elementary step CH₂CHCH* + * → CHCHCH* + H* on Mo(110); rev-vdW-DF2; C-H bond length in the transition state (breaking bond): 1.53 Å; absolute value of the transition-state imaginary frequency, frozen slab: 1060 1/cm; net Bader charge of the adsorbate at the transition state: -1.27 e; zero-point energy correction to the forward activation energy: -0.14 eV